Ag8Fe (I4/mmm) by EAM (force field) (remark: not the ground state) → elastic constant C44 54.89 GPa, Poisson's ratio (Hill average) 0.355, longitudinal speed of sound in a polycrystal 4.025 km/s, transverse speed of sound in a polycrystal 1.910 km/s, elastic Debye temperature 250.8 K
Mn3W5 (I4/mmm), on the lattice of Fe5Mn3 by MACE-MPA-0 (machine-learned potential) → elastic constant C44 208.5 GPa, Poisson's ratio (Hill average) 0.390, longitudinal speed of sound in a polycrystal 6.684 km/s, transverse speed of sound in a polycrystal 2.839 km/s, elastic Debye temperature 427.4 K